Computed values

(10-10) surface of GaN with one NH2 bonded to each outermost gallium atom and one H to each outermost nitrogen atom, etch step *NH + HCl(g) → Cl (on 1 Ga) + *NH-H (HCl splitting its H-Cl bond), 0.99 nm² cell by r2SCAN+rVV10 (remark: not checked against measurements; a barrierless path may exist; a higher saddle may lie on the way; the saddle covers only a later part of the step; the saddle covers only part of the step) → reverse barrier 0.20 eV
clean (0001)-oriented α-Al2O3 surface, surface Al atom (bonded to 3 O, and to N of the adsorbate; 0.3 Å above the adsorbate-free surface's top heavy atom) beside the adsorbed product of the step SiMe2(NMe2)2 → SiMe2(NMe2)* + NMe2*, coverage 0.73 per nm² by r2SCAN ΔSCF on r2SCAN+rVV10 geometries (remark: its lab check passed, but had no case like this; its calibration, in a metal, may not carry over; the product may have lower forms) → Al 2p3/2 binding energy (referenced to the vacuum level of the adsorbate-free surface, calibrated to one measured line) 78.20 eV